r2SCAN+rVV10//rev-vdW-DF2 run on the reaction H2O* → OH* + H* on Ru(10-15) precovered with 8.9 O per nm², 1.35 nm² cell (remark: the same calculation in rev-vdW-DF2 missed its lab check on clean surfaces' barriers; the layer rearranges into a higher form than its reference, and a lower one may exist; the search may have missed a lower arrangement of the layer) finished: Ea from the adsorbed reactant = 1.49 eV, reverse barrier referenced to the products adsorbed separately = 1.08 eV, Ea,app (from the gas-phase reactant) = 0.41 eV, ΔEa,app (covered − clean), with gas-phase reference states = 0.86 eV
r2SCAN+rVV10 run on OH-terminated amorphous HfO₂ (6.7 OH nm⁻²), reaction O-H* + Hf(NMe2)4 → O-Hf(NMe2)3* + HNMe2 (Hf(NMe2)4 = tetrakis(dimethylamido)hafnium) at a full inhibitor layer of chlorotrimethylsilane (bound by SiMe3Cl + H* → SiC3H9* + HCl; 2.5 per nm²), less one molecule per cell,, cell footprint 1.19 nm² (remark: not checked against measurements; from a constrained structure, not a true saddle; one patch of a glass that a learned potential made) finished: energy of the transition state with respect to the separated reactants = -1.21 eV, shift of the transition-state energy by the inhibitor, inhibited less uninhibited surface, each at its best site = 0.85 eV
r2SCAN-D4//ωB97X-D3(BJ) run on gaseous MoO(OMe)⁺, triplet, cation of: methoxooxomolybdenum (remark: the singlet is spin-contaminated, so the true gap is probably about twice this) finished: relative electronic energy of the singlet (triplet = 0) = 0.16 eV
r²SCAN run on polar orthorhombic (space group No. 29) Hf₀.₅Zr₀.₅O₂ co-substituted with La (3.12% of cation sites) and Sc (3.12% of cation sites) plus compensating O-site vacancies (1.56% of O sites), cell and ions relaxed to zero stress, single Hf₁₅Zr₁₅LaScO₆₃ SQS cell, single-domain state, 1 along the long axis, 3 along P measured from the fluorite phase (remark: not checked against measurements) finished: piezo coefficient d33 = -1.8 pm/V, piezo coefficient d31 = -3.2 pm/V, piezo coefficient d32 = -2.9 pm/V, piezo coefficient d15 = -3.6 pm/V, piezo coefficient d24 = 6.9 pm/V, d33,f of a substrate-clamped film along the c axis = -3.62 pm/V
ωB97M-V//ωB97X-D3(BJ) run on the gas-phase dissociative electron attachment e⁻ + SiH2FCl → SiH2Cl + F⁻ (remark: not checked against measurements) finished: thermodynamic threshold energy at 0 K = 3.27 eV
a mean-field microkinetic model on r2SCAN+rVV10//rev-vdW-DF2 (worse than guessing on published processes) run on thermal ALD of RhAl on Al/Rh-terminated RhAl(110) from Rh(CH2CHCH2)(CO)2, then AlI3, then H2, doses: 10 Pa for 2 s then 100 Pa for 10 s then 100 Pa for 10 s, with 5 s purges (remark: this model missed its lab check; the model has no sink for the precursor's carbon, so any that stays limits growth; self-limited growth, with solid Al2O3 favoured) finished: net number of Al atoms deposited per unit area per cycle at 200 °C = 2.3 atoms/nm², net number of Rh atoms deposited per unit area per cycle at 200 °C = 3.1 atoms/nm²
rev-vdW-DF2//r2SCAN+rVV10 run on bare (111) face of platinum, reaction AcOH → OAc* + H* (by O-H scission; AcOH = acetic acid), cell footprint 1.07 nm² (remark: r2SCAN+rVV10 missed its lab check on barriers; its electronic state is in doubt) finished: transition-state energy relative to the adsorbed state = 0.60 eV, energy of the transition state with respect to the separated reactants = -0.05 eV
transition-state theory on optB88-vdW//r2SCAN+rVV10 (no better than guessing on published processes) run on wurtzite CoO(0001) with 5.7 bridging OH per nm² (a model of cobalt's native oxide) versus amorphous SiO2 with 4.1 OH per nm², initial uptake of bis(cyclopentadienyl)ruthenium with no inhibitor, precursor at 10 Pa (remark: r2SCAN+rVV10 missed its lab check on sticking probabilities; first steps on ideal surfaces, not a film's selectivity; one patch of a glass that a learned potential made; the slab has a lower form; this approach missed its lab check on selectivity; this method nearly closes the oxide's gap; uptake on oxidised Co is rough) finished: orders of magnitude in uptake-rate ratio, oxidized Co over SiO₂, at 150 °C = 10.6, orders of magnitude in uptake-rate ratio, oxidized Co over SiO₂, at 250 °C = 8.1, orders of magnitude in uptake-rate ratio, oxidized Co over SiO₂, at 350 °C = 6.3
ωB97M-V//ωB97X-D3(BJ) run on dissociative electron attachment to gas-phase CF₃CH₂CHF₂ producing CF₃CH₂⁻ and CHF₂, parent molecule: 1,1,1,3,3-pentafluoropropane (remark: not checked against measurements) finished: thermodynamic threshold energy at 0 K = 2.59 eV
r2SCAN + Boltzmann transport with electron-phonon scattering run on cubic RhSn (P2₁3, no. 198) (remark: this method missed its lab check on Hall coefficients for a constant mean free path; may not be converged) finished: 295 K ordinary Hall coeff. (low field, − for electrons, + for holes) = -1.10 ×10⁻¹⁰ m³/C, Hall mobility limited by electron-phonon scattering at T = 295 K = 2.3 cm2/V·s
r²SCAN run on tetragonal copper dialuminide (I4/mcm, no. 140), unsupported (110) film with a thickness of 1.84 nm, made, 17 atomic planes thick, aluminum outermost on each side, initially 1.35 Å from the aluminum plane beneath, conduction along [001] at 300 K, decomposed by atomic-sphere weights finished: fraction of the ballistic conductance carried by layer 7 from the top (Cu) = 13.0 %, fraction of the ballistic conductance carried by layer 8 from the top (Al) = 2.5 %, fraction of the ballistic conductance carried by layer 9 from the top (Al) = 5.3 %
r2SCAN+rVV10 run on bare (110) face of tungsten, reaction [C3H7O]* + HfCl4 → Cl* + [C3H7O]HfCl3 at a full inhibitor layer of isopropanol (bound by iPrOH → C3H7O* + ½ H2; 4.0 per nm²), cell footprint 1.48 nm² (remark: not checked against measurements; a higher saddle may lie on the way; an unconfirmed saddle) finished: energy of the transition state with respect to the separated reactants = 0.85 eV, transition-state energy relative to the adsorbed state = 1.22 eV
optB88-vdW//r2SCAN+rVV10 run on amorphous SiO2 with 4.1 OH per nm², bis(ethylbenzene)molybdenum adsorbed on a full inhibitor layer of bis(dimethylamino)dimethylsilane (bound by SiMe2(NMe2)2 + H* → SiC4H12N* + C2H7N; 2.1 per nm²), less one molecule per cell,, 1.45 nm² cell (remark: not checked against measurements; one patch of a glass that a learned potential made; the reference layer relaxed to a lower form; the slab has a lower form) finished: energy of molecular adsorption, with negative values meaning bound = -1.27 eV
r2SCAN on r2SCAN+rVV10 geometries run on Ir(111), with a quarter layer of O in fcc hollows (2×2), W atom (in C4O4W; bonded to 4 C, and to O and 2 Ir of the surface) of reacted W(CO)6 (split into C4O4W (on Ir and O) and 2 × CO (on Ir)), coverage 0.98 per nm² (remark: other products may be lower) finished: ground-state partial charge on W from Bader analysis = 1.57 e, W Bader charge (core-hole state, incl. hole charge) = 1.21 e, extra electrons in the adsorbate's Bader volumes with the core hole relative to the ground state (overestimate of charge transfer) = 1.06
r2SCAN-D4//PBE0-D3(BJ) run on the gas-phase reaction [MoH4]2 → 2 MoH4 (remark: not checked against measurements) finished: enthalpy of dissociation at 298 K = 220.8 kJ mol⁻¹
ωB97M-V//r2SCAN+rVV10 run on bulk HfF4 (C2/c), etch reaction HfF4(s) + 2 H(Me2amd)(g) → HfF2(Me2amd)2(g) + 2 HF(g) (Me2amd = N,N'-dimethylacetamidinate) (remark: only r2SCAN+rVV10 has a lab check's verdict) finished: overall energy of reaction per atom etched = 3.30 eV
CCSD(T)//ωB97X-D3(BJ) run on gas-phase dissociative ionization e⁻ + SH(OEt) → S(OEt) + H⁺ + 2 e⁻ (remark: not checked against measurements) finished: thermodynamic threshold energy at 0 K = 16.87 eV
ωB97M-V/C-PCM//B3LYP-D4 run on the aqueous reaction H2O2 + Hf(OH)3(OHfF(OH)2) → HfF(OH)2(OOH) + Hf(OH)4, undissociated molecules at 1 mol/L in pure water, no explicit solvent (remark: checked against only a few measurements) finished: ΔG of reaction (25 °C) = -2.4 kJ mol⁻¹
ωB97M-V/C-PCM//B3LYP-D4 run on aqueous-phase acidic hydrolysis of the silicon–nitrogen bond by H₃O⁺ in silicon nitride modeled as the Si(OH)₃-NH₂ cluster, associative alternative to the lowest reaction path identified, at 1 M etchant with 3 more explicit waters (remark: this method missed its lab check; ωB97M-V's Si-N barriers are far below those from measured etch rates) finished: Gibbs free energy barrier at 25 °C (largest rise from the reactants or any preceding minimum) = 31.2 kJ mol⁻¹
r2SCAN molecular dynamics run on clean Si(100)-p(2×2) with buckled dimers, one impact of a neutral 25 eV H atom, 0° off normal, aimed 0.1 Å from the uppermost Si, initial line of flight 0.10 Å from top Si and 1.82 Å from Si at depth 1.4 Å, T_sub = 0 K, depth w.r.t. the uppermost host atom (+ below, − above) (remark: the pseudopotentials make the closest collision's repulsion too low; one trajectory, not a mean) finished: projectile–nearest-atom separation at 0.1 fs = 3.07 Å, projectile–nearest-atom separation at 1 fs = 2.44 Å, projectile–nearest-atom separation at 1.9 fs = 1.81 Å, projectile–nearest-atom separation at 2.8 fs = 1.18 Å, projectile–nearest-atom separation at 3.9 fs = 0.65 Å, projectile–nearest-atom separation at 4.4 fs = 0.77 Å
HSE06 on r2SCAN+rVV10 geometries run on layered hexagonal (held flat) Ga0.75Sc0.25N with Al on 8.33% of the cation sites, stress-free, one quasi-random Ga32Sc12Al4N48 cell (remark: this method missed its lab check) finished: calculated energy gap (counting any defect levels) = 2.90 eV
r2SCAN + defect scattering theory run on cubic scandium trialuminide (Pm3̄m, no. 221), tantalum substituting for scandium (remark: not checked against measurements) finished: Δρ0/c in the dilute limit = 5.72 μΩ cm per at.%
B2GP-PLYP-D3(BJ)//ωB97X-D3(BJ) run on dissociative electron ionisation of an isolated RhCl(CO)₃ molecule into Rh(CO)₃⁺, atomic chlorine and 2 outgoing electrons (remark: not checked against measurements) finished: thermodynamic threshold energy at 0 K = 11.21 eV
transition-state theory on HSE06-D3(BJ)//r2SCAN+rVV10 run on OH-terminated amorphous Al₂O₃ (7.2 OH nm⁻²), reaction [C4H12NSi]* + Mo(C6H6)2 → [C4H12NSi]Mo(C6H6)* + C6H6 at a full inhibitor layer of bis(dimethylamino)dimethylsilane (bound by SiMe2(NMe2)2 + H* → SiC4H12N* + C2H7N; 1.8 per nm²), 1.11 nm² slab cell, gas phase at 10 Pa (remark: not checked against measurements; a structure isn't fully relaxed; from a constrained structure, not a true saddle; one patch of a glass that a learned potential made; the slab has a lower form; the true top may be higher; with estimated vibrations) finished: log10 of the site-normalized net reaction rate in s⁻¹ at 150 °C, with competing channels neglected = -22.9, log10 of the site-normalized net reaction rate in s⁻¹ at 250 °C, with competing channels neglected = -18.3, log10 of the site-normalized net reaction rate in s⁻¹ at 350 °C, with competing channels neglected = -15.2